Simulation summary

compound	space group	functional	V/N [Å3/atom]
tetragonal NiFe<sub>2</sub>W	P4/mmm, #123	DFT-PBEsol	11.4
orthorhombic RuNb<sub>2</sub>TiN<sub>2</sub>	Imm2, #44	HISS	12.1